First-principles data

LAK + Landauer transport gives the Σ57 (227)[1-10] symmetric tilt grain boundary in fcc Rh (remark: the same calculation in r2SCAN missed its lab check; may include another fault beside the boundary) a specific resistance of 0.316 fΩ m², a mean electron reflection probability of 43.0 % and a Landauer conductance per area of 1.362 ×10¹⁵ S/m².
PBEsol + Landauer transport gives two MnP-type NiSi(010) electrodes joined by 28.1 O atoms per nm² (written bottom/top, parallel close-packed rows) (remark: the same calculation in r2SCAN missed its lab check on sharp joins of pure metals; an idealized interface; tunneling, so only an order of magnitude; a lower structure may exist) a specific resistance of 688 fΩ m², a mean electron reflection probability of 99.7 % and a Landauer conductance per area of 0.001450 ×10¹⁵ S/m².
LAK + Landauer transport predicts that the Σ57 (227)[1-10] symmetric tilt grain boundary in fcc Cu (remark: the same calculation in r2SCAN missed its lab check; a lower structure may exist) has a specific resistance of 0.0981 fΩ m², a mean electron reflection probability of 9.99 % and a Landauer conductance per area of 1.018 ×10¹⁵ S/m².
LAK + Landauer transport gives the bcc Mo(110) / Rh2Si-terminated MnP-type RhSi(101) junction (listed from the bottom up, matched at 8:2 surface cells, strained by up to 2.7%, each crystal's close-packed rows turned from the last one's by 4°) (remark: the same calculation in r2SCAN missed its lab check on sharp joins of pure metals; an idealized interface; sensitive to the cell, as the crystal has few channels) a specific resistance of 7.50 fΩ m², a mean electron reflection probability (incident from the lower Mo) of 92.0 %, a mean electron reflection probability (incident from the upper RhSi) of 48.2 % and a Landauer conductance per area of 0.09351 ×10¹⁵ S/m².
LDA + Landauer transport gives the (20-23)[1-210] symmetric tilt GB in hcp Ti (remark: the same calculation in r2SCAN missed its lab check; its magnetic state is unsure) a specific resistance of 1.72 fΩ m², a mean electron reflection probability of 53.3 % and a Landauer conductance per area of 0.3096 ×10¹⁵ S/m².
r2SCAN + Landauer transport gives the (21-32) twin grain boundary in hcp rhenium (remark: this method missed its lab check) a specific resistance of 1.22 fΩ m², a mean electron reflection probability of 58.9 % and a Landauer conductance per area of 0.4823 ×10¹⁵ S/m².
PBEsol + spin-orbit coupling + Landauer transport predicts that the Σ17 (223)[1-10] symmetric tilt grain boundary in bcc Ta (remark: the same calculation in r2SCAN missed its lab check; may depend on the cell's size) has a specific resistance of 0.586 fΩ m², a mean electron reflection probability of 50.7 % and a Landauer conductance per area of 0.8657 ×10¹⁵ S/m².
PBEsol + Landauer transport gives the Σ3 (111)[1-10] symmetric tilt grain boundary in rock-salt HfN (remark: the same calculation in r2SCAN missed its lab check on pure metals' clean boundaries) a specific resistance of 0.634 fΩ m², a mean electron reflection probability of 43.1 % and a Landauer conductance per area of 0.6802 ×10¹⁵ S/m².
LAK + Landauer transport predicts that the bcc W(110) / 7 N atoms per nm² / bcc W(110) junction (listed from the bottom up, close-packed rows parallel) (remark: the same calculation in r2SCAN missed its lab check on sharp joins of pure metals; an idealized interface) has a specific resistance of 1.08 fΩ m², a mean electron reflection probability of 42.9 % and a Landauer conductance per area of 0.3974 ×10¹⁵ S/m².
PBEsol + Landauer transport predicts that the Σ33 (714)[11-2] symmetric tilt grain boundary in CsCl-type IrAl (remark: the same calculation in r2SCAN missed its lab check on pure metals' clean boundaries; may not be converged) has a specific resistance of 6.78 fΩ m², a mean electron reflection probability of 69.0 % and a Landauer conductance per area of 0.1017 ×10¹⁵ S/m².
LAK + Landauer transport predicts that the Σ77 (645)[11-2] symmetric tilt grain boundary in bcc Mo (remark: the same calculation in r2SCAN missed its lab check) has a specific resistance of 0.830 fΩ m², a mean electron reflection probability of 49.0 % and a Landauer conductance per area of 0.5905 ×10¹⁵ S/m².
PBEsol + Landauer transport gives the intrinsic stacking fault on (1 1 1) with displacement vector 1/6[1 1 -2] in fcc Ir (remark: the same calculation in r2SCAN missed its lab check) a specific resistance of 0.134 fΩ m², a mean electron reflection probability of 20.4 % and a Landauer conductance per area of 1.519 ×10¹⁵ S/m².
LAK + Landauer transport predicts that Ru substituting for Al at the asymmetric 35.4° grain boundary (1 -4 1)/(-11 -4 5) (Σ27) in CsCl-type RuAl (lowest arrangement found, 3.53 antisite atoms per nm²) (remark: the same calculation in r2SCAN missed its lab check on pure metals' clean boundaries; without spin, though a magnetic state lies lower) has a specific resistance of 1.89 fΩ m², a mean electron reflection probability (incident from the (1 -4 1) grain) of 70.9 %, a mean electron reflection probability (incident from the (-11 -4 5) grain) of 71.9 % and a Landauer conductance per area of 0.3787 ×10¹⁵ S/m².
LAK + Landauer transport gives the W-terminated WC-type WC(0001) / fcc Cu(111) junction (from bottom to top, interface supercell of 3:4 surface cells, strain no more than 0.1%, close-packed rows 30° off those of the crystal before) (remark: the same calculation in r2SCAN missed its lab check on sharp joins of pure metals; an idealized interface; sensitive to the cell, as the crystal has few channels) a specific resistance of 30.0 fΩ m², a mean electron reflection probability (incident from the lower WC) of 83.8 %, a mean electron reflection probability (incident from the upper Cu) of 97.3 % and a Landauer conductance per area of 0.03014 ×10¹⁵ S/m².
r2SCAN + Landauer transport predicts that the Σ19 (32-50)[0001] symmetric tilt grain boundary in hcp Hf (remark: this method missed its lab check; may depend on the cell's size) has a specific resistance of 1.58 fΩ m², a mean electron reflection probability of 44.9 % and a Landauer conductance per area of 0.2852 ×10¹⁵ S/m².
r2SCAN + Landauer transport gives the hcp Ru(0001) / P-3m1 Pt2Al3(11-20) junction (lowest layer listed first, 12 and 2 surface cells matched, strain within 2.1%, close-packed rows parallel) (remark: this method missed its lab check on sharp joins of pure metals; an idealized interface) a specific resistance of 2.44 fΩ m², a mean electron reflection probability (incident from the lower Ru) of 84.2 %, a mean electron reflection probability (incident from the upper Pt2Al3) of 45.1 % and a Landauer conductance per area of 0.2652 ×10¹⁵ S/m².
r2SCAN + Landauer transport predicts that the bcc Mo(110) / 4 atomic planes of fcc Ir(111) / bcc Mo(110) junction (bottom-up layer order, 14:15:14 surface meshes in the common cell, largest strain 1.5%, in-plane misorientation of close-packed rows 11° between layers 1 and 2 and 11° between layers 2 and 3) (remark: this method missed its lab check on sharp joins of pure metals; an idealized interface) has a specific resistance of 1.69 fΩ m², a mean electron reflection probability of 66.4 % and a Landauer conductance per area of 0.3920 ×10¹⁵ S/m².
r2SCAN + Landauer transport predicts that the asymmetric 43.2° grain boundary (5 -8 4)/(-10 -2 1) (Σ35) in CsCl-type NiAl (remark: this method missed its lab check on pure metals' clean boundaries; may depend on the cell's size; a form of nearly equal energy has another resistance; may not be converged) has a specific resistance of 0.691 fΩ m², a mean electron reflection probability (incident from the (5 -8 4) grain) of 43.3 %, a mean electron reflection probability (incident from the (-10 -2 1) grain) of 39.4 % and a Landauer conductance per area of 0.5979 ×10¹⁵ S/m².
PBEsol + Landauer transport predicts that the bcc Mo(110) / about 10 Å of melt-quenched TaN / bcc Mo(110) junction (the lowest in energy of 3 small samples, listed from the bottom up, close-packed rows parallel) (remark: the same calculation in r2SCAN missed its lab check on sharp joins of pure metals; a learned potential made the glass) has a specific resistance of 3.91 fΩ m², a mean electron reflection probability of 82.4 % and a Landauer conductance per area of 0.2109 ×10¹⁵ S/m².
LAK + Landauer transport predicts that the Rh(111) (fcc)/IrAl(110) (CsCl-type) contact (lowest layer listed first, 10 and 5 surface cells matched, strain within 2.7%, close-packed rows parallel) (remark: the same calculation in r2SCAN missed its lab check on sharp joins of pure metals; an idealized interface) has a specific resistance of 5.61 fΩ m², a mean electron reflection probability (incident from the lower Rh) of 94.1 %, a mean electron reflection probability (incident from the upper IrAl) of 53.9 % and a Landauer conductance per area of 0.1319 ×10¹⁵ S/m².
PBEsol + Landauer transport gives the Σ11 (113)[1-10] symmetric tilt grain boundary in rock-salt TiN (remark: the same calculation in r2SCAN missed its lab check on pure metals' clean boundaries) a specific resistance of 2.16 fΩ m², a mean electron reflection probability of 72.7 % and a Landauer conductance per area of 0.3365 ×10¹⁵ S/m².
r2SCAN + Landauer transport gives the FCC Cu(001)–HCP Ru(10-10) contact (from bottom to top, interface supercell of 11:6 surface cells, strain no more than 1.8%, close-packed rows 18° off those of the crystal before) (remark: this method missed its lab check; an idealized interface) a specific resistance of 0.895 fΩ m², a mean electron reflection probability (incident from the lower Cu) of 46.9 %, a mean electron reflection probability (incident from the upper Ru) of 58.5 % and a Landauer conductance per area of 0.5890 ×10¹⁵ S/m².
LAK + Landauer transport predicts that the fcc Cu(111)/Ta-terminated rocksalt TaN(111)/fcc Cu(111) heterostructure with a TaN thickness of 11 atomic planes (bottom layer first, near-coincidence cell with 13, 9 and 13 surface unit cells, strain no more than 1.5%, twist angles between neighbouring crystals' close-packed directions θ1 = 14°, θ2 = 14°, parallel lead orientations (no twin)) (remark: the same calculation in r2SCAN missed its lab check on sharp joins of pure metals; an idealized interface; a lower structure may exist) has a specific resistance of 3.14 fΩ m², a mean electron reflection probability of 77.8 % and a Landauer conductance per area of 0.2478 ×10¹⁵ S/m².
LAK + Landauer transport predicts that Sc substituting for Al at the asymmetric 35.4° grain boundary (1 -4 1)/(-11 -4 5) (Σ27) in L12 Al3Sc (areal antisite concentration of 3.76 nm⁻², lowest-energy geometry obtained) (remark: the same calculation in r2SCAN missed its lab check on pure metals' clean boundaries) has a specific resistance of 2.08 fΩ m², a mean electron reflection probability (incident from the (1 -4 1) grain) of 54.8 %, a mean electron reflection probability (incident from the (-11 -4 5) grain) of 53.7 % and a Landauer conductance per area of 0.2607 ×10¹⁵ S/m².
r2SCAN + Landauer transport predicts that the hcp Ru(0001) / 7.1 N atoms per nm² / fcc Rh(111) junction (stacking listed from the bottom, up to 0.3% strain, close-packed rows aligned) (remark: this method missed its lab check on sharp joins of pure metals; an idealized interface; it has moments that may be an artifact) has a specific resistance of 0.852 fΩ m², a mean electron reflection probability (incident from the lower Ru) of 57.5 %, a mean electron reflection probability (incident from the upper Rh) of 66.5 % and a Landauer conductance per area of 0.7278 ×10¹⁵ S/m².
LAK + Landauer transport gives the rock-salt ZrN(001) / fcc Cu(111) junction (listed from the bottom up, matched at 8:15 surface cells, strained by up to 1.3%, close-packed rows parallel) (remark: the same calculation in r2SCAN missed its lab check on sharp joins of pure metals; an idealized interface) a specific resistance of 1.97 fΩ m², a mean electron reflection probability (incident from the lower ZrN) of 67.1 %, a mean electron reflection probability (incident from the upper Cu) of 69.1 % and a Landauer conductance per area of 0.3454 ×10¹⁵ S/m².
r2SCAN + Landauer transport predicts that the (11-22)[1-100] symmetric tilt grain boundary in hcp Ru (remark: this method missed its lab check) has a specific resistance of 0.392 fΩ m², a mean electron reflection probability of 39.7 % and a Landauer conductance per area of 1.013 ×10¹⁵ S/m².
PBEsol + Landauer transport gives the Σ25 (430)[001] symmetric tilt grain boundary in fluorite CoSi2 (remark: the same calculation in r2SCAN missed its lab check on pure metals' clean boundaries; a lower structure may exist; may depend on the cell's size; its magnetic state is unsure) a specific resistance of 1.40 fΩ m², a mean electron reflection probability of 53.0 % and a Landauer conductance per area of 0.3785 ×10¹⁵ S/m².
PBEsol + spin-orbit coupling + Landauer transport predicts that the fcc Cu(111) / D022 Al3Hf(112) junction (listed from the bottom up, matched at 15:3 surface cells, strained by up to 3%, each crystal's close-packed rows turned from the last one's by 11°) (remark: the same calculation in r2SCAN missed its lab check on sharp joins of pure metals; an idealized interface) has a specific resistance of 1.39 fΩ m², a mean electron reflection probability (incident from the lower Cu) of 68.8 %, a mean electron reflection probability (incident from the upper Al3Hf) of 27.6 % and a Landauer conductance per area of 0.3471 ×10¹⁵ S/m².
LAK + Landauer transport gives the fcc Cu(111) / Zr-terminated P6/mmm Zr4Al3(10-10) junction (from bottom to top, interface supercell of 15:3 surface cells, strain no more than 2.5%, close-packed rows 16° off those of the crystal before) (remark: the same calculation in r2SCAN missed its lab check on sharp joins of pure metals; an idealized interface) a specific resistance of 2.74 fΩ m², a mean electron reflection probability (incident from the lower Cu) of 81.0 %, a mean electron reflection probability (incident from the upper Zr4Al3) of 34.8 % and a Landauer conductance per area of 0.2113 ×10¹⁵ S/m².
PBEsol + Landauer transport gives the (21-34) twin grain boundary in hcp zirconium (remark: the same calculation in r2SCAN missed its lab check; may depend on the cell's size) a specific resistance of 2.64 fΩ m², a mean electron reflection probability of 59.9 % and a Landauer conductance per area of 0.2271 ×10¹⁵ S/m².
r2SCAN + Landauer transport predicts that the L12 Al3Sc(111) / about 5 Å of melt-quenched TiN / L12 Al3Sc(111) junction (the lowest in energy of 3 small samples, listed from the bottom up, close-packed rows parallel, the two leads aligned) (remark: this method missed its lab check on sharp joins of pure metals; a learned potential made the glass; the film has reacted with the leads) has a specific resistance of 4.72 fΩ m², a mean electron reflection probability of 71.8 % and a Landauer conductance per area of 0.1521 ×10¹⁵ S/m².